Computed values

Task: estimate the DFT (r2SCAN) result for the (110) surface of RuSeS (space group P213) (ending in S over Ru2SeS).
Answer: E − E_VBM of occupied surface states 0.24 eV, depth of empty surface states below the conduction band minimum 0.25 eV and average surface stress (f_xx + f_yy)/2 (positive in tension) 0.1 N/m

Task: estimate the DFT (r2SCAN) result for the (0001) surface of PdZrF₆ (space group R3̄, no. 148) (outermost layer a half-occupied layer of Pd, subsurface 3 F).
Answer: E − E_VBM of occupied surface states 0.34 eV, depth of empty surface states below the conduction band minimum 0.23 eV and average surface stress (f_xx + f_yy)/2 (positive in tension) 0.0 N/m

Q: What does r²SCAN+rVV10 give for the (130) surface of BaPdS₂ (space group Cmcm, no. 63) (outermost layer S, subsurface BaS)?
A: The E − E_VBM of occupied surface states is 0.30 eV and the average surface stress (f_xx + f_yy)/2 (positive in tension) is 0.2 N/m.

Q: What does DFT (r2SCAN) give for the (001) surface of CaZnF₄ (space group I4₁/a, no. 88) (outermost layer 2 F, subsurface CaZn)?
A: The E − E_VBM of occupied surface states is 0.37 eV and the average surface stress (f_xx + f_yy)/2 (positive in tension) is 0.6 N/m.

Q: What does DFT (r2SCAN) give for the (110) surface of cubic pyrochlore Ca₂Ta₂O₇ (outermost layer a half-occupied layer of O, subsurface a half-occupied layer of CaTa, a half-occupied layer of O and CaTaO₃)?
A: The E − E_VBM of occupied surface states is 0.47 eV and the average surface stress (f_xx + f_yy)/2 (positive in tension) is 0.7 N/m.

Q: What does DFT (r2SCAN) give for the (100) surface of Na₃GaS₃ (space group P2₁/c, no. 14) (outermost layer S, subsurface Na)?
A: The E − E_VBM of occupied surface states is 0.22 eV and the average surface stress (f_xx + f_yy)/2 (positive in tension) is 0.1 N/m.

Task: estimate the DFT (r2SCAN) result for the (121) surface of YCrS₃ (space group Pnma, no. 62) (outermost layer 3 S, subsurface S).
Answer: E − E_VBM of occupied surface states 0.58 eV and average surface stress (f_xx + f_yy)/2 (positive in tension) 1.0 N/m

Task: estimate the r²SCAN+rVV10 result for the (10-11) surface of KBiSe2 (space group R-3m) (ending in half a plane of K over Se).
Answer: E − E_VBM of occupied surface states 0.18 eV and average surface stress (f_xx + f_yy)/2 (positive in tension) 0.1 N/m

Task: estimate the DFT (r2SCAN) result for the (10-11) surface of LiSr3RuO6 (space group R-3c) (ending in half a plane of LiSr over O).
Answer: E − E_VBM of occupied surface states 0.39 eV and average surface stress (f_xx + f_yy)/2 (positive in tension) -1.4 N/m

Task: estimate the DFT (r2SCAN) result for the (010) surface of Sr₂SmSbO₆ (space group P2₁/c, no. 14) (outermost layer O, subsurface O and SrO) (remark: 4f levels left out).
Answer: E − E_VBM of occupied surface states 0.63 eV, depth of empty surface states below the conduction band minimum 1.09 eV and average surface stress (f_xx + f_yy)/2 (positive in tension) 0.7 N/m

Q: What does r²SCAN+rVV10 give for the (010) surface of Ba₃Bi₂Se₆ (space group C2/m, no. 12) (outermost layer Ba₃Bi₂Se₆, subsurface Ba₃Bi₂Se₆)?
A: The E − E_VBM of occupied surface states is 0.31 eV and the average surface stress (f_xx + f_yy)/2 (positive in tension) is 0.3 N/m.

Q: What does DFT (r2SCAN) give for the (010) surface of K₂U₃O₈(IO₃)₄ (space group P1̄, no. 2) (outermost layer O, subsurface O and K)?
A: The E − E_VBM of occupied surface states is 0.18 eV and the average surface stress (f_xx + f_yy)/2 (positive in tension) is 0.6 N/m.

Task: estimate the DFT (r2SCAN) result for the (100) surface of Y2Si2O7 (space group Pnma) (ending in 2 O over Si).
Answer: E − E_VBM of occupied surface states 0.83 eV, depth of empty surface states below the conduction band minimum 0.20 eV and average surface stress (f_xx + f_yy)/2 (positive in tension) 1.4 N/m

Task: estimate the DFT (r2SCAN) result for the (100) surface of Ca2B2O5 (space group P212121) (ending in CaO2 (out of Ca2BO4) over B, half a plane of O, BO (out of Ca2BO4), Ca2O3 (out of Ca2BO4), B, half a plane of O, CaBO2 (out of Ca2BO4) and Ca2BO4).
Answer: E − E_VBM of occupied surface states 0.26 eV, depth of empty surface states below the conduction band minimum 0.50 eV and average surface stress (f_xx + f_yy)/2 (positive in tension) 0.3 N/m

Task: estimate the DFT (r2SCAN) result for the (110) surface of Sb6O7(SO4)2 (space group Ccc2) (ending in half a plane of O over S (out of OS), O, O (out of OS), O, Sb, half a plane of O and Sb).
Answer: E − E_VBM of occupied surface states 0.53 eV, depth of empty surface states below the conduction band minimum 0.17 eV and average surface stress (f_xx + f_yy)/2 (positive in tension) -0.1 N/m

Q: What does DFT (r2SCAN) give for the (010) surface of SmBO3 (space group P-1) (ending in O over O and Sm) (remark: 4f levels left out)?
A: The E − E_VBM of occupied surface states is 0.62 eV, the depth of empty surface states below the conduction band minimum is 0.58 eV and the average surface stress (f_xx + f_yy)/2 (positive in tension) is 1.5 N/m.

Q: What does DFT (r2SCAN) give for the (10-2) surface of K6Ti2O7 (space group P21/c) (ending in KO over K)?
A: The E − E_VBM of occupied surface states is 0.16 eV and the average surface stress (f_xx + f_yy)/2 (positive in tension) is 0.4 N/m.

Task: estimate the DFT (r2SCAN) result for the (210) surface of ordered Mg₀.₇₅Zn₀.₂₅O (space group P4̄3m, no. 215) (outermost layer a half-occupied layer of Mg, subsurface 2 O).
Answer: E − E_VBM of occupied surface states 0.62 eV, depth of empty surface states below the conduction band minimum 0.12 eV and average surface stress (f_xx + f_yy)/2 (positive in tension) 1.0 N/m

Q: What does DFT (r2SCAN) give for the (100) surface of TmPO₄ (space group I4₁/amd, no. 141) (outermost layer O, subsurface TmPO₂) (remark: 4f levels left out)?
A: The E − E_VBM of occupied surface states is 0.45 eV, the depth of empty surface states below the conduction band minimum is 0.78 eV and the average surface stress (f_xx + f_yy)/2 (positive in tension) is 1.6 N/m.

Task: estimate the DFT (r2SCAN) result for the (201) surface of cubic La2O3 (space group Ia-3) (ending in La over La and 2 O).
Answer: E − E_VBM of occupied surface states 0.38 eV, depth of empty surface states below the conduction band minimum 1.05 eV and average surface stress (f_xx + f_yy)/2 (positive in tension) -0.6 N/m

Q: What does DFT (r2SCAN) give for the (0001) surface of Ba₃Ir(CN)₃ (space group P6₃/m, no. 176) (outermost layer Ba3Ir(CN)3, subsurface Ba3Ir(CN)3)?
A: The E − E_VBM of occupied surface states is 0.38 eV and the average surface stress (f_xx + f_yy)/2 (positive in tension) is 0.7 N/m.

Task: estimate the DFT (r2SCAN) result for the (001) surface of SrGa₂(P₂O₇)₂ (space group P1̄, no. 2) (outermost layer a half-occupied layer of Ga, subsurface O).
Answer: E − E_VBM of occupied surface states 0.52 eV, depth of empty surface states below the conduction band minimum 1.46 eV and average surface stress (f_xx + f_yy)/2 (positive in tension) -0.7 N/m

Q: What does r²SCAN+U give for the (101̄4) surface of CoSnF₆ (space group R3̄, no. 148) (outermost layer a half-occupied layer of F, subsurface a half-occupied layer of F and CoSnF₂)?
A: The E − E_VBM of occupied surface states is 0.14 eV and the average surface stress (f_xx + f_yy)/2 (positive in tension) is 0.5 N/m.

Q: What does DFT (r2SCAN) give for the (20-1) surface of Sr2Cu(AsO4)2 (space group C2/m) (ending in Sr over O)?
A: The E − E_VBM of occupied surface states is 0.17 eV and the average surface stress (f_xx + f_yy)/2 (positive in tension) is -1.0 N/m.

Q: What does DFT (r2SCAN) give for the (010) surface of Pr3AsS5Cl2 (space group Cc) (ending in 2 Cl over 3 Pr, As and 2 S) (remark: 4f levels left out)?
A: The E − E_VBM of occupied surface states is 0.25 eV, the depth of empty surface states below the conduction band minimum is 0.34 eV and the average surface stress (f_xx + f_yy)/2 (positive in tension) is 0.1 N/m.

Task: estimate the DFT (r2SCAN) result for the (021) surface of LaC₆N₉ (space group Cmcm, no. 63) (outermost layer N, subsurface 2 C, 2 N, N and 2 C).
Answer: E − E_VBM of occupied surface states 0.46 eV and average surface stress (f_xx + f_yy)/2 (positive in tension) 0.2 N/m

Q: What does DFT (r2SCAN) give for the (110) surface of La₂Zr₂O₇ (space group C2/m, no. 12) (outermost layer O, subsurface O and La)?
A: The E − E_VBM of occupied surface states is 0.44 eV and the average surface stress (f_xx + f_yy)/2 (positive in tension) is 1.2 N/m.

Task: estimate the DFT (r2SCAN) result for the (061) surface of Cs₃AlGe₂O₇ (space group C2/c, no. 15) (outermost layer a half-occupied layer of O, subsurface AlO (out of CsAlGe₂O₂), Cs, CsGe₂O (out of CsAlGe₂O₂), a half-occupied layer of O and CsO).
Answer: E − E_VBM of occupied surface states 0.74 eV, depth of empty surface states below the conduction band minimum 0.17 eV and average surface stress (f_xx + f_yy)/2 (positive in tension) 0.1 N/m

Task: estimate the DFT (r2SCAN) result for the (201̄) surface of Bi₂(SO₄)₃ (space group C2/c, no. 15) (outermost layer O, subsurface O and 2 O).
Answer: E − E_VBM of occupied surface states 0.31 eV, depth of empty surface states below the conduction band minimum 0.30 eV and average surface stress (f_xx + f_yy)/2 (positive in tension) 0.6 N/m

Q: What does DFT (r2SCAN) give for the (10-11) surface of SrAs2O6 (space group P63/mcm) (ending in O over O and As)?
A: The E − E_VBM of occupied surface states is 0.58 eV and the average surface stress (f_xx + f_yy)/2 (positive in tension) is 1.0 N/m.

Q: What does r²SCAN+U give for the (101̄4) surface of NiGeO₃ (space group R3̄, no. 148) (outermost layer O, subsurface 2 O)?
A: The E − E_VBM of occupied surface states is 0.43 eV, the depth of empty surface states below the conduction band minimum is 0.49 eV and the average surface stress (f_xx + f_yy)/2 (positive in tension) is 2.5 N/m.

Task: estimate the r²SCAN+U result for the (110) surface of CrTiWO₆ (space group P4₂nm, no. 102) (outermost layer 3 O, subsurface Cr₂Ti₂W₂O₆).
Answer: E − E_VBM of occupied surface states 0.89 eV and average surface stress (f_xx + f_yy)/2 (positive in tension) 1.1 N/m